Relaxed structures from a DFT study of an ordered monolayer of the amine C18H39N (R-NH2 → RNH2*, R = octadecyl) on bare RuO2(110)

They can include metastable forms, forms that only their symmetry keeps from distorting, and reference structures, such as a clean host or a free molecule. Many lattices were held, and may come from another functional. Learned potentials proposed many of the starting structures, and made any amorphous part.

A slab (36 C, 78 H, 2 N, 24 O and 12 Ru atoms), relaxed in rev-vdW-DF2 with the first 12 atoms held:
152
Lattice="5.1393 -3.4846 0 3.544 5.2269 0 0 0 54" pbc="T T F"
O 2.57 -1.742 1
O 0 0 1
Ru 3.855 -2.614 2.229
O 4.937 -1.017 2.229
Ru 1.285 -0.871 2.229
O 2.367 0.725 2.229
Ru 4.342 0.871 2.229
O 6.316 1.017 2.229
Ru 1.772 2.613 2.229
O 3.747 2.759 2.229
O 2.57 -1.742 3.457
O 0 0 3.457
O 4.345 0.874 4.144
O 1.774 2.615 4.144
Ru 2.574 -1.737 5.403
O 4.543 -1.598 5.39
Ru 0.002 0 5.404
Ru 5.629 0.003 5.372
O 1.975 0.144 5.388
O 6.716 1.604 5.39
Ru 3.06 1.745 5.372
O 4.145 3.347 5.388
O 4.349 0.881 6.614
O 1.773 2.614 6.612
O 0.016 0.014 7.338
O 6.108 3.48 7.335
Ru 4.356 0.887 8.549
Ru 1.771 2.607 8.545
Ru 3.86 -2.605 8.6
O 4.932 -0.989 8.599
Ru 1.293 -0.865 8.612
O 2.401 0.731 8.604
O 6.335 1.001 8.603
O 3.728 2.764 8.61
O 0.107 0.154 9.764
O 6.025 3.353 9.776
N 4.442 0.935 10.77
N 1.719 2.531 10.76
H 5.454 0.948 10.936
H 7.34 1.076 10.926
H 3.902 -1.08 10.967
H 5.858 -1.013 10.977
H 2.073 1.599 11
H 4.145 1.876 11.053
H 3.508 3.506 11.26
H 2.652 0.015 11.38
C 3.735 -0.142 11.514
C 7.572 0.147 11.464
C 4.048 -0.36 12.996
C 7.341 0.382 12.956
H 4.992 -0.924 13.096
H 6.332 0.793 13.121
H 6.231 3.18 13.095
H 8.037 1.198 13.239
H 4.197 0.595 13.528
H 1.861 1.796 13.501
C 2.945 -1.158 13.702
H 2.023 -0.545 13.755
H 3.485 2.396 13.876
C 2.417 2.677 13.882
H 4.216 -2.296 15.03
C 3.371 -1.583 15.11
C 7.107 -0.52 15.313
H 6.085 -0.095 15.29
H 5.407 2.123 15.46
H 3.773 -0.7 15.644
H 1.35 0.944 15.748
H 2.614 3.751 15.751
C 5.811 3.022 15.965
H 4.967 3.734 16.047
C 1.967 1.736 16.217
H 2.992 1.323 16.289
H 7.125 1.918 17.286
C 6.296 2.648 17.368
H 5.562 -1.01 17.532
C 1.431 2.026 17.616
H 3.186 -1.68 17.849
H 4.774 1.17 17.804
H 0.72 0.025 18.024
H 2.066 2.793 18.101
C 5.207 2.075 18.274
H 4.377 2.805 18.353
C 1.357 0.792 18.51
H 2.363 0.341 18.6
H 6.532 0.993 19.601
C 5.704 1.726 19.677
H 4.942 -1.94 19.81
C 0.81 1.094 19.903
H 4.177 0.259 20.123
H 6.141 2.63 20.145
H 3.639 4.325 20.333
H 1.445 1.864 20.384
C 4.614 1.164 20.59
H 3.787 1.898 20.664
C 0.734 -0.132 20.809
H 1.741 -0.583 20.899
H 5.933 0.083 21.922
C 5.107 0.817 21.994
H 4.326 -2.851 22.111
C 0.195 0.184 22.202
H 3.577 -0.647 22.437
H 5.544 1.721 22.462
H 0.833 0.96 22.671
H 3.033 3.417 22.653
C 4.013 0.258 22.904
H 3.187 0.993 22.975
C 3.669 4.194 23.121
H 4.678 3.748 23.214
H 5.329 -0.821 24.24
C 4.504 -0.085 24.309
H 7.26 1.483 24.416
C 3.129 4.52 24.511
H 2.975 -1.55 24.758
H 4.94 0.82 24.775
H 0.222 0.073 24.975
H 2.426 2.528 24.975
C 3.408 -0.64 25.219
H 2.58 0.093 25.282
C 3.059 3.31 25.439
H 4.068 2.866 25.539
H 4.721 -1.705 26.571
C 3.894 -0.97 26.629
H 6.638 0.593 26.725
C 2.514 3.645 26.826
H 4.326 -0.059 27.087
H 5.917 2.789 27.092
H 1.833 1.651 27.318
H 3.139 4.439 27.28
C 2.794 -1.516 27.538
H 1.96 -0.788 27.577
C 2.463 2.445 27.768
H 3.478 2.012 27.861
H 4.098 -2.541 28.933
C 3.264 -1.812 28.962
H 6.042 -0.296 29.07
C 1.93 2.786 29.159
H 3.682 -0.889 29.407
H 5.315 1.931 29.44
H 2.54 3.603 29.592
H 1.298 0.792 29.693
H 4.846 3.585 29.847
C 5.697 2.878 29.864
C 1.926 1.598 30.119
H 2.95 1.184 30.186
C 6.144 2.654 31.307
H 6.994 1.952 31.356
H 5.545 -1.112 31.479
C 1.426 1.958 31.517
H 2.925 -1.627 31.771
H 5.332 2.239 31.924
H 2.075 2.718 31.984
H 1.406 1.08 32.182

A slab (36 C, 78 H, 2 N, 24 O and 12 Ru atoms), relaxed in rev-vdW-DF2 with the first 12 atoms held:
152
Lattice="5.1393 -3.4846 0 3.544 5.2269 0 0 0 54" pbc="T T F"
O 2.57 -1.742 1
O 0 0 1
Ru 3.855 -2.614 2.229
O 4.937 -1.017 2.229
Ru 1.285 -0.871 2.229
O 2.367 0.725 2.229
Ru 4.342 0.871 2.229
O 6.316 1.017 2.229
Ru 1.772 2.613 2.229
O 3.747 2.759 2.229
O 2.57 -1.742 3.457
O 0 0 3.457
O 4.357 0.891 4.145
O 1.787 2.634 4.142
Ru 5.151 -3.465 5.393
Ru 2.581 -1.723 5.413
O 4.551 -1.583 5.363
Ru 5.638 0.013 5.372
O 1.982 0.159 5.363
O 6.72 1.622 5.417
Ru 3.068 1.757 5.371
O 4.157 3.36 5.415
O 4.338 0.865 6.621
O 1.787 2.627 6.603
O 5.196 -3.386 7.317
O 2.639 -1.621 7.357
Ru 6.963 -0.764 8.534
Ru 4.41 0.98 8.546
O 6.371 1.116 8.505
O 3.793 2.856 8.499
Ru 3.942 -2.522 8.606
Ru 1.327 -0.738 8.603
O 5.004 -0.911 8.65
O 2.434 0.855 8.678
O 2.657 -1.604 9.74
O 8.623 1.673 9.829
H 5.266 2.514 10.362
N 6.764 -0.589 10.71
H 5.867 -0.084 10.686
N 4.619 1.772 10.746
H 3.698 2.209 10.715
H 7.468 0.098 11.029
H 0.783 1.018 11.016
C 1.452 1.69 11.574
H 2.411 1.156 11.653
H 2.354 -1.59 12.245
H 5.996 1.165 12.233
C 5.021 1.668 12.168
H 4.298 1.044 12.723
C 5.174 3.042 12.833
H 4.215 3.593 12.792
H 5.043 -1.002 12.864
C 5.999 -1.55 12.962
H 5.727 -2.545 13.365
H 7.267 0.117 13.547
C 6.923 -0.853 13.957
H 2.697 2.019 14.083
H 6.622 2.379 14.288
C 5.641 2.893 14.28
H 2.947 -0.359 14.569
H 4.944 2.222 14.822
C 2.217 -1.03 15.066
H 1.247 -0.498 15.051
H 5.401 0.023 15.231
C 6.307 -0.604 15.333
H 5.967 -1.566 15.764
H 7.651 1.012 15.83
C 7.297 0.066 16.286
H 3.056 2.908 16.38
H 3.611 -1.806 16.524
C 2.639 -1.274 16.514
H 3.497 0.673 16.917
H 5.455 3.264 16.987
C 2.751 -0.012 17.367
H 1.785 0.53 17.353
H 5.861 1.018 17.597
C 6.75 0.362 17.679
H 6.396 -0.578 18.146
H 8.142 1.959 18.111
C 7.79 1.02 18.585
H 3.54 3.847 18.652
H 4.095 -0.873 18.825
C 3.142 -0.31 18.814
H 4.041 1.612 19.234
H 2.385 -0.983 19.263
C 3.285 0.937 19.684
H 2.332 1.5 19.68
H 6.406 1.996 19.932
C 7.287 1.328 19.993
H 5.16 -2.317 20.408
H 6.93 0.393 20.468
C 4.807 -3.255 20.882
H 4.095 4.79 20.933
H 4.63 0.053 21.127
C 3.683 0.627 21.126
H 4.602 2.541 21.535
H 2.921 -0.038 21.58
C 3.847 1.872 21.994
H 2.898 2.443 22.003
H 3.439 -2.286 22.249
C 7.866 2.274 22.298
H 5.739 -1.371 22.712
H 7.514 1.336 22.772
C 5.391 -2.312 23.182
H 1.137 0.508 23.224
H 5.207 0.982 23.419
C 4.262 1.559 23.43
H 5.192 3.469 23.835
H 3.505 0.895 23.893
C 4.441 2.801 24.301
H 3.493 3.373 24.323
C 4.912 -2.021 24.603
H 4.027 -1.356 24.562
H 6.326 -0.438 25.027
H 4.565 -2.963 25.07
C 5.982 -1.384 25.489
H 1.729 1.438 25.526
H 5.82 1.911 25.707
C 4.869 2.478 25.731
H 2.242 -0.835 26.159
H 4.122 1.802 26.191
C 5.039 3.713 26.615
H 4.087 4.277 26.64
C 5.502 -1.107 26.913
H 4.613 -0.446 26.878
H 5.159 -2.055 27.371
H 6.903 0.482 27.355
C 6.568 -0.474 27.805
H 2.321 2.355 27.83
H 6.427 2.831 28.019
C 5.464 3.376 28.043
H 2.794 0.07 28.525
H 4.727 2.674 28.482
C 2.049 -0.63 28.951
H 1.087 -0.082 28.962
C 6.091 -0.22 29.235
H 5.196 0.432 29.214
H 5.76 -1.177 29.683
H 7.467 1.381 29.691
C 7.156 0.413 30.129
H 2.919 3.259 30.123
H 3.426 -1.491 30.378
C 2.444 -0.981 30.385
H 5.266 3.511 30.789
H 3.213 0.988 30.926
C 2.501 0.236 31.306
H 1.513 0.721 31.378
C 6.687 0.626 31.567
H 5.798 1.277 31.602
H 6.415 -0.331 32.04
H 7.47 1.095 32.185
H 2.816 -0.037 32.325

A slab (36 C, 78 H, 2 N, 24 O and 12 Ru atoms), relaxed in rev-vdW-DF2 with the first 12 atoms held:
152
Lattice="5.1393 -3.4846 0 3.544 5.2269 0 0 0 54" pbc="T T F"
O 2.57 -1.742 1
O 0 0 1
Ru 3.855 -2.614 2.229
O 4.937 -1.017 2.229
Ru 1.285 -0.871 2.229
O 2.367 0.725 2.229
Ru 4.342 0.871 2.229
O 6.316 1.017 2.229
Ru 1.772 2.613 2.229
O 3.747 2.759 2.229
O 2.57 -1.742 3.457
O 0 0 3.457
O 4.332 0.859 4.124
O 1.764 2.601 4.131
Ru 5.608 0 5.344
Ru 3.062 1.725 5.347
O 4.53 -1.611 5.412
O 1.966 0.127 5.413
O 6.705 1.594 5.384
O 4.139 3.334 5.385
Ru 6.106 3.472 5.438
Ru 3.538 5.216 5.414
O 6.908 -0.871 6.549
O 4.344 0.877 6.595
O 6.081 3.431 7.391
O 3.514 5.177 7.355
Ru 1.74 2.564 8.425
O 2.332 0.697 8.539
Ru 4.303 0.828 8.542
O 4.929 -1.055 8.558
O 6.28 0.943 8.636
O 3.689 2.707 8.638
Ru 7.397 2.543 8.665
Ru 4.771 4.326 8.671
O 6.1 3.456 9.763
O 3.54 5.206 9.918
H 3.855 -0.403 10.691
N 4.163 0.584 10.651
H 2.3 1.569 10.891
H 5.121 0.671 11.087
H 7.417 0.83 11.157
C 3.23 1.388 11.468
H 3.711 2.363 11.661
H 3.8 -2.348 12.043
N 6.778 0.886 11.968
H 2.339 -0.281 12.467
H 6.903 0.031 12.514
C 2.885 0.638 12.755
C 7.225 2.047 12.755
H 3.829 0.31 13.232
H 8.224 1.868 13.208
H 6.241 -1.745 13.321
H 5.269 2.689 13.394
C 2.056 1.413 13.781
C 6.252 2.456 13.851
H 2.598 2.33 14.09
H 3.079 -1.826 14.286
H 5.585 0.527 14.623
H 1.22 -0.351 14.701
C 1.749 0.567 15.019
C 6.061 1.455 14.992
H 7.053 1.157 15.391
H 2.704 0.225 15.465
H 5.096 -1.883 15.661
H 4.242 2.381 15.708
C 0.921 1.266 16.095
C 5.22 2.059 16.119
H 6.58 -1.3 16.429
H 5.714 2.987 16.469
H 4.461 0.225 16.989
H 3.682 4.668 16.954
C 0.652 0.36 17.298
C 4.98 1.145 17.318
H 1.621 0.021 17.718
H 5.954 0.813 17.731
H 3.994 -2.137 17.99
H 3.198 2.163 18.004
C 4.967 -2.47 18.405
C 4.167 1.823 18.422
H 5.479 -1.551 18.749
H 4.692 2.743 18.748
H 3.38 0.013 19.311
H 7.743 0.923 19.264
C 3.907 0.931 19.635
C 8.261 1.84 19.604
H 0.551 -0.24 20.013
H 4.876 0.591 20.054
H 2.128 1.958 20.317
H 6.475 2.84 20.307
C 3.096 1.617 20.735
C 7.448 2.502 20.717
H 4.425 -1.807 21.052
H 3.624 2.535 21.061
H 2.307 -0.194 21.62
H 6.673 0.678 21.591
C 2.836 0.722 21.947
C 7.199 1.594 21.922
H 8.171 1.254 22.331
H 3.805 0.379 22.362
H 6.2 -1.735 22.638
H 5.421 2.611 22.623
C 6.393 2.269 23.033
C 2.03 1.406 23.052
H 3.376 -2.042 23.361
H 2.56 2.322 23.378
H 1.241 -0.405 23.939
H 5.606 0.455 23.916
C 6.14 1.368 24.242
C 1.773 0.51 24.264
H 2.743 0.165 24.675
H 7.111 1.022 24.65
H 4.372 2.402 24.942
H 5.143 -1.94 24.96
C 0.973 1.196 25.371
C 5.341 2.052 25.352
H 1.508 2.109 25.697
H 5.876 2.965 25.679
H 4.539 0.247 26.24
H 3.72 4.616 26.258
C 0.714 0.301 26.583
C 5.08 1.157 26.564
H 1.683 -0.051 26.99
H 6.047 0.804 26.974
H 4.092 -2.141 27.291
H 3.323 2.214 27.254
C 5.06 -2.497 27.696
C 4.286 1.853 27.669
H 5.602 -1.589 28.024
H 4.832 2.761 27.994
H 3.459 0.063 28.57
H 7.786 0.932 28.576
C 4.008 0.972 28.887
C 8.348 1.828 28.903
H 0.634 -0.291 29.287
H 4.967 0.613 29.309
H 2.258 2.051 29.546
H 6.627 2.906 29.653
C 4.046 -2.712 30.039
C 3.213 1.693 29.976
H 3.764 2.602 30.28
H 4.617 -1.827 30.38
H 2.351 -0.067 30.938
H 6.752 0.713 30.893
C 2.929 0.833 31.205
C 7.316 1.601 31.235
H 8.278 1.217 31.627
H 3.866 0.494 31.678
H 2.354 1.389 31.963
H 5.573 2.668 32
C 6.548 2.296 32.359
H 3.564 -2.066 32.748
H 6.356 1.614 33.202

A slab (36 C, 78 H, 2 N, 24 O and 12 Ru atoms), relaxed in rev-vdW-DF2 with the first 12 atoms held:
152
Lattice="5.1393 -3.4846 0 3.544 5.2269 0 0 0 54" pbc="T T F"
O 2.57 -1.742 1
O 0 0 1
Ru 3.855 -2.614 2.229
O 4.937 -1.017 2.229
Ru 1.285 -0.871 2.229
O 2.367 0.725 2.229
Ru 4.342 0.871 2.229
O 6.316 1.017 2.229
Ru 1.772 2.613 2.229
O 3.747 2.759 2.229
O 2.57 -1.742 3.457
O 0 0 3.457
O 6.9 -0.885 4.137
O 4.336 0.854 4.13
O 4.534 -1.616 5.413
Ru 5.611 -0.005 5.361
O 1.962 0.129 5.407
O 6.707 1.589 5.381
Ru 3.061 1.724 5.353
O 4.135 3.333 5.373
Ru 6.105 3.472 5.405
Ru 3.536 5.213 5.424
O 4.338 0.879 6.609
O 1.783 2.605 6.568
O 6.067 3.431 7.338
O 3.513 5.161 7.378
O 4.904 -1.07 8.495
Ru 6.868 -0.92 8.451
O 2.344 0.699 8.583
Ru 4.314 0.805 8.559
O 6.278 0.956 8.61
Ru 7.341 2.576 8.639
O 3.696 2.682 8.675
Ru 4.821 4.289 8.651
O 8.658 1.72 9.731
O 6.122 3.467 9.908
H 5.883 -0.922 10.632
N 4.296 0.447 10.709
H 3.571 -0.298 10.773
H 3.388 3.553 11.124
H 6.324 0.741 11.155
C 5.574 -0.059 11.266
H 3.984 1.279 11.252
H 4.906 3.134 11.416
N 3.99 3.227 11.891
H 0.995 0.026 12.31
C 5.552 -0.561 12.711
H 6.479 -1.152 12.828
C 4.115 4.364 12.824
H 4.713 -1.268 12.856
H 8.244 1.171 13.164
H 6.082 1.425 13.353
H 2.414 -1.578 13.679
C 5.553 0.549 13.771
H 4.526 0.901 13.979
C 4.976 4.025 14.031
H 2.16 0.799 14.385
H 4.512 3.193 14.591
H 7.233 -0.323 14.8
C 1.657 -0.007 14.952
C 6.262 0.138 15.066
H 0.68 0.407 15.268
H 7.033 2.112 15.448
H 5.689 -0.653 15.587
H 3.445 -0.804 15.862
C 6.523 1.308 16.014
C 2.49 -0.347 16.186
H 5.564 1.743 16.352
H 3.298 1.634 16.474
H 1.972 -1.124 16.779
H 3.182 3.965 16.881
C 2.789 0.856 17.075
C 7.378 0.944 17.229
H 1.838 1.311 17.412
H 4.669 -2.311 17.511
H 6.866 0.167 17.828
H 4.589 0.04 17.948
C 7.706 2.142 18.119
C 3.647 0.51 18.29
H 6.765 2.608 18.47
H 4.48 2.484 18.564
H 3.133 -0.261 18.895
H 0.836 -0.412 18.975
C 3.972 1.711 19.172
C 8.58 1.798 19.326
H 3.031 2.177 19.521
H 5.873 -1.453 19.587
H 8.074 1.028 19.94
H 5.78 0.891 20.031
C 5.367 -2.222 20.202
C 4.842 1.364 20.379
H 4.427 -1.754 20.551
H 5.682 3.338 20.638
H 4.331 0.597 20.992
H 2.042 0.457 21.061
C 5.176 2.569 21.254
C 1.102 0.924 21.41
H 4.238 3.039 21.604
H 7.079 -0.584 21.672
H 0.597 0.154 22.025
H 6.991 1.76 22.109
C 6.572 -1.354 22.286
C 6.052 2.23 22.458
H 5.633 -0.886 22.636
H 3.344 -1.02 22.71
H 3.246 1.32 23.144
H 5.546 1.463 23.076
C 2.84 -1.788 23.329
C 2.307 1.789 23.493
H 5.444 3.907 23.679
H 3.152 3.762 23.76
H 1.8 1.02 24.107
H 4.655 -2.595 24.184
C 2.641 2.993 24.372
C 3.716 -2.125 24.533
H 6.842 -0.02 24.72
H 4.56 -0.151 24.795
H 4.452 2.18 25.234
H 6.754 2.334 25.151
C 4.047 -0.918 25.407
C 3.512 2.649 25.581
H 3.108 -0.446 25.752
H 4.348 4.624 25.843
H 3.003 1.88 26.193
H 5.853 -1.734 26.273
C 3.84 3.855 26.458
C 4.912 -1.266 26.618
H 8.036 0.839 26.799
H 5.762 0.701 26.913
H 4.399 -2.039 27.221
H 5.654 3.066 27.339
C 5.236 -0.07 27.509
C 4.707 3.529 27.674
H 4.293 0.404 27.842
H 1.967 0.289 27.898
H 4.202 2.763 28.294
H 1.897 2.611 28.403
C 1.469 -0.47 28.53
C 6.078 -0.428 28.732
H 0.517 -0.011 28.852
H 6.885 1.546 29.077
H 5.566 -1.218 29.314
H 3.297 -1.21 29.469
C 6.363 0.758 29.651
C 2.333 -0.759 29.756
H 5.405 1.205 29.974
H 2.549 0.164 30.32
H 5.377 3.766 30.443
H 3.009 3.399 30.575
C 7.191 0.373 30.875
H 6.654 -0.362 31.498
H 7.421 1.246 31.506

A slab (36 C, 78 H, 2 N, 36 O and 18 Ru atoms), relaxed in rev-vdW-DF2 with the first 18 atoms held:
170
Lattice="7.7089 -5.2269 0 3.544 5.2269 0 0 0 54" pbc="T T F"
O 5.139 -3.485 1
O 2.57 -1.742 1
O 0 0 1
Ru 6.424 -4.356 2.229
O 7.507 -2.76 2.229
Ru 3.855 -2.614 2.229
O 4.937 -1.017 2.229
Ru 1.285 -0.871 2.229
Ru 6.911 -0.871 2.229
O 8.886 -0.725 2.229
O 2.367 0.725 2.229
Ru 4.342 0.871 2.229
O 6.316 1.017 2.229
Ru 1.772 2.613 2.229
O 3.747 2.759 2.229
O 5.139 -3.485 3.457
O 2.57 -1.742 3.457
O 0 0 3.457
O 9.466 -2.627 4.133
O 6.9 -0.886 4.132
O 4.336 0.852 4.13
Ru 3.061 1.725 5.345
O 7.096 -3.36 5.426
Ru 8.174 -1.745 5.353
O 4.537 -1.615 5.406
O 9.274 -0.151 5.387
Ru 5.621 -0.013 5.359
O 1.963 0.129 5.404
O 6.704 1.585 5.37
Ru 8.67 1.729 5.427
O 4.135 3.331 5.369
Ru 6.107 3.47 5.403
Ru 3.537 5.21 5.424
O 1.77 2.612 6.546
O 6.906 -0.856 6.608
O 4.35 0.864 6.594
O 6.075 3.423 7.328
O 8.625 1.675 7.377
O 3.503 5.153 7.373
Ru 1.751 2.545 8.421
O 7.495 -2.819 8.503
O 2.326 0.676 8.518
Ru 4.287 0.824 8.525
O 4.893 -1.059 8.573
Ru 6.86 -0.948 8.556
O 8.834 -0.821 8.637
Ru 9.929 0.801 8.627
O 3.714 2.702 8.599
O 6.255 0.936 8.698
Ru 7.298 2.584 8.672
Ru 4.836 4.271 8.667
O 8.645 1.715 9.754
O 3.547 5.199 9.769
O 2.579 -1.717 9.973
H 6.913 -2.451 10.606
N 6.787 -1.432 10.678
H 3.462 -0.226 10.701
N 3.97 0.688 10.683
H 2.741 2.433 10.687
H 5.826 -1.336 11.031
H 8.709 -0.686 11.098
H 4.887 0.578 11.127
H 6.971 1.128 11.359
C 3.218 1.748 11.421
C 7.761 -0.848 11.635
H 5.055 2.807 11.705
H 2.403 1.28 11.999
H 3.31 4.513 11.997
C 7.244 0.462 12.197
C 4.161 2.559 12.307
H 7.951 -1.569 12.453
H 9.194 1.327 12.453
H 3.973 -2.065 12.756
H 6.335 0.269 12.803
C 3.578 3.865 12.853
C 8.283 1.166 13.06
H 4.495 1.919 13.149
H 1.986 -0.501 13.183
H 8.028 -3.847 13.401
H 2.648 3.672 13.423
C 4.237 -2.729 13.605
C 1.042 -0.632 13.748
H 8.581 0.51 13.902
H 6.188 -1.864 13.965
H 6.836 2.338 14.161
H 4.442 -0.047 14.267
C 0.564 0.727 14.264
C 5.244 -2.04 14.518
H 2.525 1.59 14.604
H 4.849 3.953 14.612
H 7.324 -4.629 14.819
H 8.528 -1.786 14.895
C 4.736 -0.723 15.094
C 1.584 1.431 15.165
H 5.513 -2.723 15.348
H 6.686 0.16 15.407
C 8.805 -2.459 15.73
H 3.808 -0.907 15.67
H 4.956 1.967 15.744
C 5.759 -0.025 15.984
H 1.85 0.759 16.006
H 3.055 3.637 16.046
H 7.873 -2.622 16.304
H 9.056 0.247 16.363
C 9.833 -1.758 16.621
C 5.254 1.29 16.569
H 6.052 -0.705 16.808
H 7.206 2.172 16.87
H 1.938 -1.242 17.211
C 9.344 -0.427 17.195
H 4.33 1.105 17.151
H 7.758 -4.779 17.499
C 6.282 1.991 17.453
H 2.408 2.795 17.454
H 6.048 -2.947 17.826
H 8.416 -0.595 17.775
C 5.78 3.308 18.036
C 10.375 0.277 18.08
H 4.189 -1.04 18.338
H 6.579 1.312 18.277
H 4.856 3.125 18.619
C 6.339 -3.622 18.656
H 2.472 0.779 18.678
C 3.264 -1.219 18.92
H 10.665 -0.396 18.911
H 8.297 -2.749 18.963
H 8.956 1.433 19.237
H 6.593 -0.914 19.286
C 7.369 -2.919 19.542
C 2.766 0.101 19.504
H 3.559 -1.897 19.746
H 4.723 0.97 19.811
C 6.877 -1.591 20.116
H 1.84 -0.08 20.084
H 3.042 2.81 20.149
H 7.656 -3.593 20.373
H 8.836 -0.723 20.437
C 3.796 0.796 20.391
H 5.946 -1.761 20.691
H 7.142 1.116 20.747
C 7.903 -0.892 21.009
C 3.306 2.12 20.975
H 4.084 0.117 21.217
H 5.271 2.948 21.326
H 2.367 1.95 21.534
C 7.409 0.437 21.581
H 3.567 4.798 21.656
H 8.183 -1.567 21.842
H 5.822 -3.932 21.937
C 4.332 2.788 21.889
H 6.469 0.269 22.14
H 4.104 -2.102 22.206
C 8.423 1.129 22.493
C 3.863 4.117 22.479
H 2.287 -0.257 22.74
H 4.59 2.093 22.713
C 4.375 -2.766 23.049
H 8.297 -3.624 23.128
H 2.945 3.953 23.076
C 1.375 -0.421 23.345
H 8.682 0.454 23.332
H 6.327 -1.859 23.417
H 6.98 2.288 23.606
C 0.897 0.909 23.927
C 5.384 -2.058 23.952
H 1.674 -1.1 24.165
H 4.993 -1.094 24.316
H 1.687 1.405 24.514
H 7.736 -4.463 24.588
H 5.629 -2.674 24.833

A slab (36 C, 78 H, 2 N, 36 O and 18 Ru atoms), relaxed in rev-vdW-DF2 with the first 18 atoms held:
170
Lattice="7.7089 -5.2269 0 3.544 5.2269 0 0 0 54" pbc="T T F"
O 5.139 -3.485 1
O 2.57 -1.742 1
O 0 0 1
Ru 6.424 -4.356 2.229
O 7.507 -2.76 2.229
Ru 3.855 -2.614 2.229
O 4.937 -1.017 2.229
Ru 1.285 -0.871 2.229
Ru 6.911 -0.871 2.229
O 8.886 -0.725 2.229
O 2.367 0.725 2.229
Ru 4.342 0.871 2.229
O 6.316 1.017 2.229
Ru 1.772 2.613 2.229
O 3.747 2.759 2.229
O 5.139 -3.485 3.457
O 2.57 -1.742 3.457
O 0 0 3.457
O 9.489 -2.593 4.133
O 6.921 -0.853 4.132
O 4.358 0.885 4.13
Ru 3.075 1.746 5.345
Ru 5.148 -3.465 5.428
O 7.117 -3.33 5.386
Ru 2.581 -1.73 5.403
Ru 8.191 -1.719 5.353
O 4.552 -1.586 5.369
O 9.292 -0.12 5.427
Ru 0.014 0.015 5.424
Ru 5.637 0.012 5.358
O 1.981 0.154 5.368
O 6.724 1.611 5.407
O 4.151 3.357 5.406
O 9.482 -2.61 6.546
O 6.896 -0.87 6.609
O 4.352 0.868 6.594
O 2.616 -1.68 7.328
O 5.183 -3.401 7.377
O 0.056 0.071 7.375
Ru 1.83 2.664 8.42
O 8.938 -0.687 8.5
Ru 4.368 0.945 8.524
O 3.78 2.821 8.515
Ru 6.477 -4.289 8.628
O 7.579 -2.671 8.639
Ru 6.966 -0.791 8.555
O 2.411 0.782 8.601
O 6.343 1.078 8.572
Ru 3.848 -2.504 8.672
O 4.992 -0.925 8.699
Ru 1.369 -0.841 8.666
O 5.156 -3.431 9.753
O 0.029 0.011 9.768
O 6.097 3.472 9.973
H 8.385 -0.285 10.605
N 7.39 -0.541 10.677
N 4.379 1.293 10.682
H 2.306 1.797 10.686
H 5.042 2.102 10.698
H 6.949 0.32 11.028
H 7.402 -2.601 11.102
H 4.82 0.481 11.127
H 5.075 -1.651 11.354
C 3.118 1.603 11.42
C 7.202 -1.659 11.636
H 2.804 -0.495 11.702
H 0.579 0.504 11.999
H 3.255 2.533 12
C 5.793 -1.659 12.194
C 2.709 0.428 12.306
H 5.706 -3.79 12.452
H 7.941 -1.57 12.456
H 5.637 -0.742 12.799
H 6.925 2.32 12.753
C 1.282 0.494 12.854
C 5.519 -2.883 13.058
H 3.428 0.35 13.146
H 4.741 3.589 13.187
H 10.089 -0.778 13.406
H 1.122 1.43 13.423
C 7.639 2.32 13.602
C 4.517 4.516 13.751
H 6.238 -2.918 13.901
H 7.557 0.186 13.959
H 3.895 -1.971 14.159
H 5.224 1.135 14.266
C 3.078 4.462 14.268
C 7.372 1.127 14.513
H 1.667 -0.718 14.615
H 2.998 2.322 14.609
H 10.559 0.166 14.823
H 8.358 -2.003 14.903
C 5.962 1.111 15.092
C 2.8 3.255 15.17
H 8.107 1.129 15.343
H 5.863 -1.027 15.402
C 9.088 -2.012 15.737
H 3.545 -0.089 15.75
H 5.79 2.041 15.669
C 5.694 -0.098 15.982
H 3.524 3.254 16.009
H 1.295 1.074 16.052
H 8.896 -1.085 16.311
H 6.667 -3.246 16.38
C 8.819 -3.226 16.628
C 4.288 -0.116 16.572
H 6.438 -0.12 16.803
H 4.192 -2.256 16.871
C 7.403 -3.264 17.208
H 4.121 0.81 17.155
H 5.417 3.903 17.224
C 4.023 -1.33 17.456
H 10.865 -0.181 17.51
H 1.844 1.986 17.459
H 7.218 -2.341 17.791
H 8.53 0.722 17.848
C 2.616 -1.351 18.046
C 7.137 -4.484 18.092
H 4.767 -1.356 18.277
H 6.066 1.736 18.348
H 2.448 -0.425 18.63
C 9.268 0.704 18.675
H 3.743 2.662 18.698
H 7.874 -4.503 18.92
C 5.894 2.662 18.931
H 9.189 -1.439 18.982
H 5.54 -3.599 19.257
H 6.853 -0.538 19.313
C 4.486 2.639 19.52
C 9.004 -0.513 19.562
H 4.401 0.499 19.828
H 6.636 2.638 19.753
C 7.59 -0.55 20.141
H 4.316 3.566 20.102
H 2.072 1.382 20.18
H 9.739 -0.528 20.39
C 4.224 1.425 20.408
H 7.513 -2.691 20.463
H 7.404 0.377 20.717
H 5.177 -1.8 20.771
C 7.324 -1.762 21.035
C 2.817 1.393 21.001
H 4.966 1.408 21.23
H 2.777 -0.738 21.357
C 5.906 -1.796 21.606
H 2.631 2.33 21.56
H 0.428 0.161 21.696
H 8.054 -1.771 21.867
C 2.58 0.195 21.919
H 5.835 -3.931 21.963
H 5.714 -0.86 22.165
H 7.042 2.213 22.224
C 5.637 -2.993 22.518
C 1.175 0.14 22.515
H 3.326 0.214 22.739
H 4.66 3.224 22.785
H 0.991 1.055 23.111
C 7.756 2.208 23.07
H 10.011 -1.121 23.173
H 6.357 -2.983 23.359
H 7.637 0.059 23.441
C 4.474 4.133 23.386
H 4.022 -2.082 23.625
C 7.47 1.01 23.974
C 3.063 4.084 23.972
H 1.673 -1.116 24.205
H 6.428 1.015 24.333
H 10.582 -0.277 24.626
H 2.9 3.17 24.565
H 8.129 1.013 24.858
